## TiGeO4 (space group I4_1md)
LAK results
remark: doubtful: it includes the strain energy of another functional's geometry
formation energy: -2.6 eV per atom

## α-quartz germanium(IV) oxide
DFT-PBE results
formation energy: -1.6 eV per atom
measured: formation enthalpy = -551 kJ/mol (hexagonal, 298 K)